First-principles data

Formula; Space group; System; Method; Remark; Result
Hf5C3P2; R-3m; -; r2SCAN; -; density of states within about 0.2 eV of the Fermi level 0.276 states/eV per atom
Sc2RuAu; Fm-3m; -; HSE06; -; volume 17.7 Å³/atom
Zr6Co4AgAu; I4/mmm; uniaxial strain ∥ [001]: +1%; r2SCAN-L; -; density of states within about 0.4 eV of the Fermi level 1.162 states/eV per atom
Pb5Sn2Te7; Immm; ordered, space group Immm, 43% unlike pairs; PBEsol; -; volume 32.8 Å³/atom
wurtz-stannite Cu2ZnGeSe4; -; -0.8% (100) biaxial strain; vdW-DF2; -; "energy relative to the unstrained cell 0.917 meV/atom; mean in-plane stress, positive in tension -0.714 GPa"
RbKNaP; P63mc; -; SOGGA; -; "elastic constant C13 10.20 GPa; elastic constant C33 23.17 GPa; elastic constant C44 10.32 GPa; Poisson's ratio (Hill average) 0.249; longitudinal speed of sound in a polycrystal 3.623 km/s; transverse speed of sound in a polycrystal 2.095 km/s"
MgSc3O; Cmcm; -; r2SCAN; -; "density 3.142 g/cm³; mean distance to the nearest neighbour 2.406 Å; lattice constant a 3.324 Å; lattice constant b 12.39 Å; lattice constant c 8.994 Å; shortest distance from Sc to another atom 2.243 Å"
WNi7; Fm-3m; -; optB88-vdW; doubtful: it includes the strain energy of another functional's geometry; energy of formation 0.01 eV/atom